Computed values

Within ωB97M-V//ωB97X-D3(BJ), the gas-phase dissociation PGMEA → CH3CHOC(O)CH3 + CH2OMe (parent molecule: 1-methoxy-2-propyl acetate) (remark: not checked against measurements) is found to have a bond cleavage energy at 0 K of 3.57 eV.

Within LAK on r2SCAN geometries, an In atom (bonded to 5 O at 2.02 to 2.15 Å) in amorphous 2:1:1 indium-gallium-zinc oxide (no defects, quench #7) (remark: such values missed their lab check, which had only other elements; a learned potential made the glass) is found to have a ¹¹⁵In quadrupolar coupling constant C_Q of -50 MHz.